When a C atom (in C4MoO4; bonded to O and Mo; one of 2 alike) of reacted Mo(CO)6 (split into C4MoO4 (on Rh) and 2 × CO (on Rh)) on uncovered (111) face of rhodium (areal coverage of 1.01 per square nanometer) is calculated with r²SCAN on r²SCAN+rVV10 geometries (remark: other products may be lower), the initial-state Bader charge of C (no core hole) is 0.89 e, the C Bader charge (core-hole state, incl. hole charge) is 0.26 e, the extra electrons in the adsorbate's Bader volumes with the core hole relative to the ground state (overestimate of charge transfer) is 0.93 and the initial-state ΔBE(C 1s) range across like atoms (max − min) is 0.19 eV.